DFT results

| compound | space group | theory | result | measured |
|---|---|---|---|---|
| TlMnSe2 | C2/m | r²SCAN | E_form -0.58 eV atom⁻¹ | - |
| Tl4TaS4I | P6_3 | HSE | theoretical Eg^dir 2.80 eV | - |
| SrHf2Se4 | Cmcm | r2SCAN+rVV10 | magnetization M 0.00 Bohr magnetons per atom | - |
| NbP2 | C2/m | r²SCAN | volume per atom 16.1 Å³/atom | - |
| TlMgVO4 | P6_3 | HSE | theoretical Eg^dir 5.04 eV | - |
| rock-salt EuSe | Fm-3m | GGA-PBE | crystallographic density Dx 6.73 g/cm^3; formation energy with respect to competing phases -468 meV atom⁻¹; cohesive energy per atom 4.33 eV atom⁻¹; DOS(EF) 0.41 per eV per atom | density = 6.455 g/cm³ (cubic), cohesive energy = 861.8 kJ/mol (atomisation enthalpy at 298.15 K, weighted average of three measurements, Knudsen effusion mass spectrometry) |
| Y3Pd2Si3 | Cmcm | r²SCAN | crystallographic density Dx 5.96 g/cm^3; formation energy with respect to competing phases 4 meV atom⁻¹; cohesive energy per atom 5.33 eV atom⁻¹; DOS(EF) 0.30 per eV per atom | - |
| Co4Sb2O7 | P3m1 | r2SCAN+U | energy change from FM to the most stable non-FM ordering -35 meV per magnetic atom | - |
| KPdCrF6 | F-43m | r²SCAN | maximum local magnetic moment 2.46 μ_B; net magnetization 0.43 T; energy change from FM to the most stable non-FM ordering 23 meV per magnetic atom | - |
| GdIr2Be2 | I4/mmm | r²SCAN | E_form -0.71 eV atom⁻¹ | - |
| SbAsClF7 | P-1 | r2SCAN+D4 | magnetization M 0.00 Bohr magnetons per atom | - |
| CsMgI3 | Pm-3m | HSE | theoretical band gap Eg 2.10 eV | CsMgI3 (CsNiCl3 type, P63/mmc): band gap = 4.8 eV (approximate value) |
| Fe2O3 | C2/c | r2SCAN+U | crystallographic density Dx 5.01 g/cm^3; formation energy with respect to competing phases 88 meV atom⁻¹ | Fe2O3 (hematite, R-3c): density = 5.26 g/cm³ (from specific gravity) |
| GaAlTe2 | Pna2_1 | HSE | theoretical band gap Eg 1.58 eV | - |
| CaTiTeO6 | Pc | r²SCAN | crystallographic density Dx 4.77 g/cm^3; formation energy with respect to competing phases 105 meV atom⁻¹; cohesive energy per atom 5.24 eV atom⁻¹ | - |
| K2PbO2F2 | I4/mmm | HSE | theoretical Eg^dir 1.63 eV | - |